First-principles data

Calculations on the (017) surface of La3Ga8 (space group Immm, orthorhombic) with r²SCAN yield a surface energy of 1.0 J/m2. Calculations on the (110) surface of Zn2Sn2Sb3N (space group C2, monoclinic) with r²SCAN yield a surface energy of 0.5 J/m2.